Simulation summary

We ran r²SCAN on Ca₂BN₂H in Pnma, orthorhombic (at 600 K) and found that its heat-carrier mean free path (median) is 5.6 nm, its median vg (heat carriers) is 3.0 km s⁻¹ and its median phonon lifetime (heat-carrying modes) is 1.6 ps.
We ran r²SCAN on alpha-Zr (at 600 K) and found that its heat-carrier mean free path (median) is 7.8 nm, its median vg (heat carriers) is 2.5 km s⁻¹ and its median phonon lifetime (heat-carrying modes) is 2.9 ps.
We ran r2SCAN+rVV10 on VSe₅ in Cmcm, orthorhombic (at 300 K) and found that its heat-carrier mean free path (median) is 23 nm, its median vg (heat carriers) is 1.9 km s⁻¹ and its median phonon lifetime (heat-carrying modes) is 11 ps.
When BiCu₃S₄ in I4̄2m, tetragonal (at 300 K) is calculated with r²SCAN, the heat-carrier mean free path (median) is 34 nm, the median vg (heat carriers) is 1.6 km s⁻¹ and the median phonon lifetime (heat-carrying modes) is 19 ps.
When BiAlS₃ in P2₁/c, monoclinic (at 600 K) is calculated with r2SCAN+rVV10, the heat-carrier mean free path (median) is 17 nm, the median vg (heat carriers) is 1.9 km s⁻¹ and the median phonon lifetime (heat-carrying modes) is 9.1 ps.
We ran r²SCAN on La2ScTaO7 in Imma (at 300 K) and found that its heat-carrier mean free path (median) is 6.8 nm, its median vg (heat carriers) is 2.6 km s⁻¹ and its median phonon lifetime (heat-carrying modes) is 2.6 ps.
When FeTi₂O₂(PO₄)₂ in P2₁/c, monoclinic (at 300 K) is calculated with r2SCAN+U, the heat-carrier mean free path (median) is 15 nm, the median vg (heat carriers) is 3.4 km s⁻¹ and the median phonon lifetime (heat-carrying modes) is 4.6 ps.
When Ag₂Mg₃F₈ in C2/m, monoclinic (at 300 K) is calculated with r²SCAN, the heat-carrier mean free path (median) is 7.2 nm, the median vg (heat carriers) is 2.0 km s⁻¹ and the median phonon lifetime (heat-carrying modes) is 4.2 ps.